First-principles data

When MgTeO4 (space group P2/c) is calculated with perturbation theory (r2SCAN), the ion-clamped dielectric constant passed to AMSET is 3.6.
When CuMg2AlSe4 (space group I-42m) is calculated with perturbation theory (r2SCAN), the ion-clamped dielectric constant passed to AMSET is 5.4.
When CuBeGaSe3 (space group I-42d) (temperature: 600, bands: hse06, carriers: electrons, doping: 19) is calculated with perturbation theory (r2SCAN), the ion-clamped dielectric constant passed to AMSET is 7.6.
We ran perturbation theory (r2SCAN) on In3AsSe6 (space group P-1) and found that its ion-clamped dielectric constant passed to AMSET is 8.7.
We ran perturbation theory (r2SCAN) on ScInS3 (space group Cmc21) and found that its ion-clamped dielectric constant passed to AMSET is 6.2.
We ran perturbation theory (r2SCAN) on Ba3Mo2O9 (space group R-3c) and found that its ion-clamped dielectric constant passed to AMSET is 4.1.
When BaSiP2 (space group I-42d) (temperature: 600, bands: hse06, carriers: holes, doping: 19) is calculated with perturbation theory (r2SCAN), the ion-clamped dielectric constant passed to AMSET is 9.0.
When InGaN2 (space group I-42d) is calculated with perturbation theory (r2SCAN), the ion-clamped dielectric constant passed to AMSET is 7.0.
We ran perturbation theory (r2SCAN) on ordered Mg0.8Cd0.2Te (space group P3m1) and found that its ion-clamped dielectric constant passed to AMSET is 5.4.
When Pb3CdSe4 (space group R-3m) (temperature: 600, bands: hse06, carriers: electrons, doping: 19) is calculated with perturbation theory (r2SCAN), the ion-clamped dielectric constant passed to AMSET is 15.2.
We ran perturbation theory (r2SCAN) on BaSnI4 (space group P2/c) and found that its ion-clamped dielectric constant passed to AMSET is 4.8.
We ran perturbation theory (r2SCAN) on CdZn4Se4S (space group I-4) (temperature: 600, bands: hse06, carriers: electrons, doping: 19) and found that its ion-clamped dielectric constant passed to AMSET is 6.3.
When SrBi2Te4 (space group R-3m) is calculated with perturbation theory (r2SCAN), the ion-clamped dielectric constant passed to AMSET is 12.6.
We ran perturbation theory (r2SCAN) on Zn3TeS2 (space group Fdd2) and found that its ion-clamped dielectric constant passed to AMSET is 6.3.
When stannite CuZn2GaSe4 (space group I-42m) (temperature: 600, bands: hse06, carriers: holes, doping: 19) is calculated with perturbation theory (r2SCAN), the ion-clamped dielectric constant passed to AMSET is 7.7.
When KGaSb4 (space group Pnma) is calculated with perturbation theory (r2SCAN), the ion-clamped dielectric constant passed to AMSET is 11.5.
When CaZn2P2 (space group P-3m1) is calculated with perturbation theory (r2SCAN), the ion-clamped dielectric constant passed to AMSET is 9.6.
When Zn2PbSiAs4 (space group I-4) is calculated with perturbation theory (r2SCAN), the ion-clamped dielectric constant passed to AMSET is 16.1.
When Cd4Te3Se (space group P-43m) is calculated with perturbation theory (r2SCAN), the ion-clamped dielectric constant passed to AMSET is 7.3.
When Ta2Pd3Se8 (space group Pbam) is calculated with perturbation theory (r2SCAN), the ion-clamped dielectric constant passed to AMSET is 11.9.
When PtGeSe (space group Pca21) is calculated with perturbation theory (r2SCAN), the ion-clamped dielectric constant passed to AMSET is 18.8.
When ordered Mg0.75Cd0.25Te (space group P-4m2) (temperature: 600, bands: hse06, carriers: electrons, doping: 19) is calculated with perturbation theory (r2SCAN), the ion-clamped dielectric constant passed to AMSET is 5.5.
We ran perturbation theory (r2SCAN) on ordered Mg0.5Cd0.5Se (space group Pna21) (temperature: 300, bands: hse06, carriers: holes, doping: 19) and found that its ion-clamped dielectric constant passed to AMSET is 5.1.
When ordered InSe0.75S0.25 (space group Cm) (temperature: 900, bands: hse06, carriers: electrons, doping: 19) is calculated with perturbation theory (r2SCAN), the ion-clamped dielectric constant passed to AMSET is 7.0.
We ran perturbation theory (r2SCAN) on Cd3TeS2 (space group Fdd2) and found that its ion-clamped dielectric constant passed to AMSET is 6.3.
We ran perturbation theory (r2SCAN) on GeAsSe (space group Pnna) and found that its ion-clamped dielectric constant passed to AMSET is 8.7.
We ran perturbation theory (r2SCAN) on Zn2BeO3 (space group Cmc21) (temperature: 600, bands: hse06, carriers: electrons, doping: 19) and found that its ion-clamped dielectric constant passed to AMSET is 3.7.
When NaAgGa2O4 (space group P-3m1) (temperature: 900, bands: hse06, carriers: electrons, doping: 19) is calculated with perturbation theory (r2SCAN), the ion-clamped dielectric constant passed to AMSET is 4.4.
When TiGe2O6 (space group P42/mnm) (temperature: 900, bands: hse06, carriers: holes, doping: 19) is calculated with perturbation theory (r2SCAN+U), the ion-clamped dielectric constant passed to AMSET is 4.9.
When CdAlBiTe (space group Pca21) (temperature: 300, bands: hse06, carriers: electrons, doping: 19) is calculated with perturbation theory (r2SCAN), the ion-clamped dielectric constant passed to AMSET is 10.4.
We ran perturbation theory (r2SCAN) on ordered AlSb0.125As0.875 (space group F-43m) and found that its ion-clamped dielectric constant passed to AMSET is 8.5.
When CaIn2O4 (space group Fd-3m) is calculated with perturbation theory (r2SCAN), the ion-clamped dielectric constant passed to AMSET is 3.7.